Calculated properties

compound; symmetry; method; result
TiPtIn; P-62m; r²SCAN; "quadrupole coupling size (In) 192 MHz; highest NQR line (In) 32.1 MHz"
AgRhMg2; P4/mmm, No. 123; r²SCAN; bulk modulus 91 GPa
BeRb2O2; P21/c, No. 14; r2SCAN shifted to the HSE06 gap; "onset of direct absorption at 1 per μm 4.77 eV; calculated onset above band gap 0.47 eV; onset of direct absorption at 10 per μm 6.34 eV; direct absorption at 589 nm 0.00 per μm; efficiency of an ideal solar cell 0.5 μm thick by direct absorption 0.0 %"
VBa3S5; Pnma, No. 62; r2SCAN+rVV10; "mean Bader charge (Ba) 1.49 e; mean Bader charge (V) 1.52 e; mean Bader charge (S) -1.20 e"